DFT results

r2SCAN+rVV10+SOC run on MgIr₂Sn₂ (Pmmn, orthorhombic) finished: density of states within about 0.2 eV of the Fermi level = 0.381 states/eV per atom
PBEsol run on Nb5Mo3 (P4/mmm), -2.4% uniaxial strain along [001] finished: density of states within about 0.2 eV of the Fermi level = 0.773 states/eV per atom, energy relative to the unstrained cell = 9.482 meV/atom, uniaxial stress, positive in tension = -7.554 GPa